With PBE, we obtain for ScNbN2O (Cmmm, No. 65) (+2% uniaxial strain along [010]) a length of lattice vector a of 5.469 angstrom, a unit cell dimension b of 10.85 angstrom, a lattice parameter c of 5.593 angstrom, a mass per unit volume of 3.640 g/cm³, a mean nearest-neighbour distance of 1.966 angstrom and a shortest Sc–neighbor distance in the first coordination shell of 1.884 angstrom.